Simulation summary

At the r2SCAN+rVV10 level, Al2O3 (01-12) [R-3c] with an Ag2GeO3 (010) [P212121] overlayer shows a work of separation of 2.02 J/m², a shortest distance across of 1.81 Å and an interface dipole of -0.209 eV. According to r2SCAN+rVV10, P213 RuSi(110) on Pmc21 ScAlN2(110) [wurtzite (10-10)], fit 2 has a work of separation of 2.85 J/m², a shortest distance across of 1.75 Å and an interface dipole of 2.38 eV. According to r2SCAN+rVV10, AgLaOS (001) [P4/nmm] with a Zr (0001) [P63/mmc] overlayer (remark: this method failed a lab check: work of separation) has a work of separation of 2.52 J/m². According to r2SCAN+rVV10, CsPbBr3 (010) [Pnma] with a RbLuS2 (10-14) [R-3m] overlayer has a work of separation of 0.576 J/m², a shortest distance across of 2.74 Å and an interface dipole of -0.907 eV. At the r2SCAN+rVV10 level, V5Si3 (101) [I4/mcm] with a ScB12 (111) [Fm-3m] overlayer shows a work of separation of 5.13 J/m², a shortest distance across of 2.00 Å and a contact potential of 1.55 eV. At the r2SCAN+rVV10 level, Im-3m K(110) on Pm-3m SrTiO3(100) (remark: this method failed a lab check: work of separation) shows a work of separation of 1.11 J/m². At the r2SCAN+rVV10 level, SnSe (100) [Pnma] with a ZnTe (110) [F-43m] overlayer shows a work of separation of 0.250 J/m², a shortest distance across of 3.61 Å and an interface dipole of 0.0181 eV. According to r2SCAN+rVV10, MoTe2 (0001) [P63/mmc] with a Mo2C (101) [Pbcn] overlayer (remark: this method failed a lab check: work of separation) has a work of separation of 1.52 J/m².